DFT results

Cr2UO6 [P-31m]; r2SCAN+U and HSE06; εs: 14.8
triclinic BiVO(PO4) [P-1]; r2SCAN+U and HSE06; εs: 11.9